Relaxed structures from a DFT study of a neutral Al atom on Ge's site in H-covered Ge(001)-2×1

They can include metastable forms and reference structures, such as a clean host or a free molecule. Learned potentials proposed many of the starting structures, and made any amorphous part.

A slab (AlGe111H24), relaxed in r2SCAN+rVV10 with the first 32 atoms held:
136
Lattice="11.3144 0 0 0 11.3144 0 0 0 32.5" pbc="T T F"
H 3.415 0.586 6
H 9.072 0.586 6
H 5.071 2.242 6
H 10.728 2.242 6
H 0.586 3.415 6
H 6.244 3.415 6
H 2.242 5.071 6
H 7.899 5.071 6
H 3.415 6.244 6
H 9.072 6.244 6
H 5.071 7.899 6
H 10.728 7.899 6
H 0.586 9.072 6
H 6.244 9.072 6
H 2.242 10.728 6
H 7.899 10.728 6
Ge 4.243 1.414 7
Ge 9.9 1.414 7
Ge 1.414 4.243 7
Ge 7.072 4.243 7
Ge 4.243 7.072 7
Ge 9.9 7.072 7
Ge 1.414 9.9 7
Ge 7.072 9.9 7
Ge 0 0 8.414
Ge 5.657 0 8.414
Ge 2.829 2.829 8.414
Ge 8.486 2.829 8.414
Ge 0 5.657 8.414
Ge 5.657 5.657 8.414
Ge 2.829 8.486 8.414
Ge 8.486 8.486 8.414
Ge 1.413 1.414 9.817
Ge 7.071 1.417 9.824
Ge 4.246 4.242 9.823
Ge 9.897 4.244 9.816
Ge 1.416 7.072 9.824
Ge 7.073 7.068 9.816
Ge 4.243 9.899 9.817
Ge 9.901 9.901 9.824
Ge 2.829 0 11.232
Ge 8.487 0.005 11.242
Ge 5.658 2.829 11.248
Ge 11.309 2.829 11.227
Ge 2.834 5.658 11.242
Ge 8.485 5.657 11.235
Ge 0 8.486 11.245
Ge 5.657 8.48 11.227
Ge 4.236 1.407 12.65
Ge 1.408 4.238 12.633
Ge 7.067 9.893 12.633
Ge 9.902 1.425 12.652
Ge 7.077 4.248 12.654
Ge 4.254 7.073 12.652
Ge 9.896 7.068 12.65
Ge 1.42 9.905 12.65
Ge 0.006 0.01 14.072
Ge 2.81 2.825 14.06
Ge 8.492 2.838 14.084
Ge 0.001 5.645 14.062
Ge 5.667 5.664 14.084
Ge 2.839 8.492 14.073
Ge 8.474 8.487 14.062
Ge 5.654 11.295 14.06
Ge 7.049 1.41 15.45
Ge 4.239 4.221 15.45
Ge 1.412 1.418 15.505
Ge 9.901 4.267 15.501
Ge 1.417 7.069 15.456
Ge 7.095 7.073 15.501
Ge 4.246 9.898 15.505
Ge 9.897 9.903 15.456
Ge 8.483 0.009 16.869
Ge 5.663 2.834 16.867
Ge 11.305 2.832 16.94
Ge 2.838 5.654 16.869
Ge 8.487 5.658 16.95
Ge 0.008 8.494 16.871
Ge 5.661 8.477 16.94
Ge 2.828 11.313 16.944
Ge 4.272 1.444 18.291
Ge 9.871 1.391 18.326
Al 7.046 4.217 18.312
Ge 1.441 4.269 18.311
Ge 4.219 7.042 18.326
Ge 9.932 7.103 18.291
Ge 1.392 9.877 18.311
Ge 7.098 9.926 18.311
Ge 5.694 0.044 19.733
Ge 8.443 2.788 19.746
Ge 2.872 2.865 19.733
Ge 5.617 5.614 19.746
Ge 0.025 5.69 19.733
Ge 2.791 8.453 19.739
Ge 8.518 8.511 19.733
Ge 11.281 11.277 19.739
Ge 1.416 1.421 21.037
Ge 9.903 4.223 21.041
Ge 7.051 7.075 21.041
Ge 4.249 9.902 21.037
Ge 1.411 7.065 21.246
Ge 9.893 9.897 21.246
Ge 7.091 1.405 21.254
Ge 4.233 4.262 21.254
Ge 2.831 0.002 22.413
Ge 0.015 2.838 22.43
Ge 8.485 5.657 22.405
Ge 5.666 8.502 22.43
Ge 5.655 2.826 22.696
Ge 2.819 5.656 22.726
Ge 11.311 8.483 22.707
Ge 8.485 11.304 22.726
Ge 4.16 1.331 23.981
Ge 9.99 1.5 23.982
Ge 1.331 4.161 24.011
Ge 7.154 4.325 23.97
Ge 9.809 6.981 23.98
Ge 4.329 7.161 23.982
Ge 6.989 9.817 24.011
Ge 1.499 9.985 23.977
Ge 0.536 0.532 25.246
Ge 9.01 3.358 25.242
Ge 6.186 6.181 25.242
Ge 3.36 9.022 25.246
Ge 2.303 2.291 25.255
Ge 10.77 5.122 25.254
Ge 7.951 7.941 25.254
Ge 5.12 10.788 25.256
H 0.157 0.142 26.685
H 2.689 2.652 26.7
H 8.623 2.973 26.68
H 11.137 5.509 26.697
H 5.801 5.794 26.68
H 8.338 8.308 26.697
H 2.97 8.642 26.685
H 5.481 11.174 26.7

A slab (AlGe111H24), relaxed in r2SCAN+rVV10 with the first 32 atoms held:
136
Lattice="11.3144 0 0 0 11.3144 0 0 0 32.5" pbc="T T F"
H 3.415 0.586 6
H 9.072 0.586 6
H 5.071 2.242 6
H 10.728 2.242 6
H 0.586 3.415 6
H 6.244 3.415 6
H 2.242 5.071 6
H 7.899 5.071 6
H 3.415 6.244 6
H 9.072 6.244 6
H 5.071 7.899 6
H 10.728 7.899 6
H 0.586 9.072 6
H 6.244 9.072 6
H 2.242 10.728 6
H 7.899 10.728 6
Ge 4.243 1.414 7
Ge 9.9 1.414 7
Ge 1.414 4.243 7
Ge 7.072 4.243 7
Ge 4.243 7.072 7
Ge 9.9 7.072 7
Ge 1.414 9.9 7
Ge 7.072 9.9 7
Ge 0 0 8.414
Ge 5.657 0 8.414
Ge 2.829 2.829 8.414
Ge 8.486 2.829 8.414
Ge 0 5.657 8.414
Ge 5.657 5.657 8.414
Ge 2.829 8.486 8.414
Ge 8.486 8.486 8.414
Ge 1.415 1.415 9.818
Ge 7.071 1.408 9.819
Ge 4.242 4.242 9.829
Ge 9.907 4.243 9.811
Ge 1.408 7.071 9.819
Ge 7.072 7.072 9.821
Ge 4.243 9.907 9.811
Ge 9.9 9.9 9.825
Ge 2.831 0.002 11.239
Ge 0.002 2.831 11.239
Ge 5.675 2.828 11.246
Ge 8.488 5.64 11.231
Ge 2.828 5.675 11.246
Ge 5.64 8.487 11.231
Ge 11.312 8.483 11.253
Ge 8.483 11.312 11.253
Ge 7.073 4.254 12.643
Ge 4.254 7.073 12.643
Ge 4.238 1.418 12.651
Ge 9.909 1.416 12.652
Ge 1.418 4.238 12.651
Ge 9.884 7.065 12.652
Ge 1.416 9.909 12.652
Ge 7.065 9.884 12.651
Ge 0.007 0.007 14.081
Ge 2.818 2.818 14.094
Ge 8.49 2.84 14.059
Ge 11.306 5.649 14.072
Al 5.667 5.667 14.082
Ge 2.84 8.49 14.059
Ge 8.478 8.478 14.096
Ge 5.649 11.306 14.071
Ge 1.41 1.409 15.505
Ge 7.067 1.423 15.455
Ge 4.243 4.243 15.451
Ge 9.891 4.247 15.504
Ge 1.423 7.067 15.455
Ge 7.07 7.07 15.508
Ge 4.247 9.891 15.504
Ge 9.903 9.903 15.456
Ge 8.481 0.003 16.869
Ge 5.634 2.825 16.873
Ge 11.312 2.833 16.94
Ge 2.825 5.634 16.874
Ge 8.491 5.679 16.947
Ge 0.003 8.481 16.869
Ge 5.679 8.491 16.947
Ge 2.833 11.311 16.94
Ge 4.274 1.43 18.326
Ge 9.871 1.391 18.312
Ge 7.043 4.217 18.301
Ge 1.43 4.274 18.327
Ge 4.217 7.044 18.301
Ge 9.939 7.093 18.327
Ge 1.391 9.871 18.313
Ge 7.093 9.939 18.327
Ge 8.445 2.798 19.734
Ge 2.862 2.862 19.736
Ge 5.622 5.622 19.73
Ge 2.798 8.445 19.734
Ge 8.523 8.523 19.736
Ge 11.279 11.279 19.733
Ge 5.692 0.036 19.757
Ge 0.036 5.692 19.757
Ge 1.413 1.413 21.042
Ge 9.893 4.242 21.049
Ge 7.07 7.07 21.039
Ge 4.242 9.894 21.049
Ge 4.244 4.244 21.248
Ge 7.072 1.421 21.258
Ge 1.421 7.073 21.258
Ge 9.901 9.901 21.25
Ge 11.312 2.826 22.417
Ge 8.479 5.657 22.42
Ge 5.657 8.48 22.42
Ge 2.826 11.312 22.417
Ge 8.487 0.001 22.711
Ge 5.656 2.833 22.714
Ge 2.833 5.656 22.714
Ge 0.001 8.487 22.711
Ge 4.156 1.329 23.983
Ge 9.986 1.499 23.989
Ge 1.329 4.156 23.983
Ge 7.154 4.331 23.992
Ge 9.814 6.987 23.983
Ge 4.332 7.154 23.992
Ge 6.987 9.814 23.983
Ge 1.498 9.986 23.989
Ge 0.534 0.534 25.25
Ge 2.296 2.295 25.245
Ge 9.02 3.363 25.246
Ge 10.782 5.125 25.243
Ge 7.956 7.956 25.248
Ge 3.363 9.019 25.246
Ge 5.125 10.782 25.243
Ge 6.194 6.194 25.257
H 0.154 0.155 26.691
H 2.678 2.678 26.685
H 8.642 2.984 26.689
H 11.164 5.506 26.683
H 5.815 5.815 26.699
H 8.34 8.341 26.687
H 2.983 8.642 26.688
H 5.506 11.163 26.684

A slab (AlGe111H23), relaxed in r2SCAN+rVV10 with the first 32 atoms held:
135
Lattice="11.3144 0 0 0 11.3144 0 0 0 32.5" pbc="T T F"
H 3.415 0.586 6
H 9.072 0.586 6
H 5.071 2.242 6
H 10.728 2.242 6
H 0.586 3.415 6
H 6.244 3.415 6
H 2.242 5.071 6
H 7.899 5.071 6
H 3.415 6.244 6
H 9.072 6.244 6
H 5.071 7.899 6
H 10.728 7.899 6
H 0.586 9.072 6
H 6.244 9.072 6
H 2.242 10.728 6
H 7.899 10.728 6
Ge 4.243 1.414 7
Ge 9.9 1.414 7
Ge 1.414 4.243 7
Ge 7.072 4.243 7
Ge 4.243 7.072 7
Ge 9.9 7.072 7
Ge 1.414 9.9 7
Ge 7.072 9.9 7
Ge 0 0 8.414
Ge 5.657 0 8.414
Ge 2.829 2.829 8.414
Ge 8.486 2.829 8.414
Ge 0 5.657 8.414
Ge 5.657 5.657 8.414
Ge 2.829 8.486 8.414
Ge 8.486 8.486 8.414
Ge 1.415 1.414 9.818
Ge 7.072 1.414 9.824
Ge 4.243 4.243 9.825
Ge 9.9 4.243 9.818
Ge 1.414 7.071 9.824
Ge 7.072 7.071 9.818
Ge 4.243 9.9 9.818
Ge 9.9 9.9 9.825
Ge 2.829 0 11.225
Ge 8.486 0.001 11.238
Ge 0 2.829 11.225
Ge 5.658 2.828 11.237
Ge 2.828 5.658 11.238
Ge 8.486 5.657 11.226
Ge 0.001 8.486 11.238
Ge 5.657 8.486 11.226
Ge 4.239 1.409 12.643
Ge 9.906 1.42 12.644
Ge 1.409 4.238 12.644
Ge 7.077 4.247 12.644
Ge 4.247 7.077 12.644
Ge 9.896 7.067 12.644
Ge 1.42 9.906 12.644
Ge 7.067 9.895 12.643
Ge 0.008 0.008 14.056
Ge 2.821 2.821 14.055
Ge 8.495 2.836 14.057
Ge 5.663 5.663 14.055
Ge 11.307 5.65 14.057
Ge 2.837 8.495 14.058
Ge 8.48 8.48 14.056
Ge 5.651 11.307 14.056
Ge 7.073 1.413 15.447
Ge 4.241 4.241 15.447
Ge 1.414 7.073 15.447
Ge 9.902 9.901 15.447
Ge 1.415 1.415 15.49
Ge 9.901 4.244 15.494
Ge 7.071 7.07 15.485
Ge 4.245 9.901 15.494
Ge 5.658 2.827 16.849
Ge 2.828 5.658 16.849
Ge 2.829 0.002 16.915
Ge 8.487 -0.001 16.852
Ge 0.003 2.828 16.915
Ge 8.482 5.66 16.911
Ge 0 8.486 16.852
Ge 5.661 8.482 16.911
Ge 4.272 1.437 18.298
Ge 9.876 1.393 18.296
Ge 7.045 4.222 18.292
Ge 1.437 4.271 18.298
Ge 4.222 7.045 18.293
Ge 9.916 7.1 18.295
Ge 1.393 9.876 18.296
Ge 7.1 9.916 18.295
Ge 5.693 0.017 19.705
Ge 8.45 2.802 19.705
Ge 2.872 2.871 19.707
Ge 5.626 5.625 19.713
Ge 0.017 5.692 19.705
Ge 2.802 8.449 19.705
Ge 8.517 8.516 19.724
Ge 11.28 11.28 19.705
Ge 1.419 1.419 21.003
Ge 9.884 4.252 21.031
Ge 7.066 7.066 21.043
Ge 4.252 9.884 21.031
Ge 7.073 1.407 21.198
Ge 4.25 4.25 21.23
Ge 1.407 7.073 21.198
Ge 9.903 9.903 21.226
Ge 2.832 0.005 22.372
Ge 0.005 2.832 22.372
Ge 8.469 5.655 22.437
Ge 5.655 8.469 22.436
Ge 8.486 0.015 22.666
Ge 5.673 2.812 22.657
Ge 2.812 5.673 22.657
Ge 0.015 8.486 22.666
Ge 4.164 1.332 23.935
Ge 10.005 1.495 23.937
Ge 1.333 4.164 23.934
Ge 1.495 10.005 23.937
Ge 7.152 4.24 24.014
Ge 9.834 7.014 23.968
Ge 4.24 7.152 24.013
Ge 7.013 9.834 23.968
Al 6.301 6.301 24.965
Ge 0.542 0.542 25.197
Ge 2.305 2.304 25.193
Ge 9.067 3.34 25.211
Ge 10.798 5.132 25.207
Ge 3.34 9.066 25.211
Ge 5.132 10.797 25.207
Ge 8.05 8.051 25.285
H 0.162 0.161 26.638
H 2.682 2.682 26.637
H 8.7 2.95 26.653
H 11.188 5.489 26.652
H 8.52 8.522 26.667
H 2.95 8.698 26.653
H 5.49 11.186 26.653
